* TaSi3Ge4 in P-43m, cubic: GFN1-xTB (tight binding) (remark: without LO-TO splitting) highest-frequency Γ mode without LO–TO splitting 332 cm^-1
* CoNi4Si10 in Immm, orthorhombic, +3% uniaxial strain along [001], other dimensions held: PW91 calculated energy band gap 0.00 eV
* Ga3B2P5 in R3m, rhombohedral: PET-OMAD-S (machine-learned potential) Debye temperature from elastic constants 510.1 K
* MgCd2CuO4 in R3m, rhombohedral: CHGNet 0.3.0 (machine-learned potential) lowest Γ-point phonon frequency excluding acoustic modes (imaginary reported as negative) 34.70 cm^-1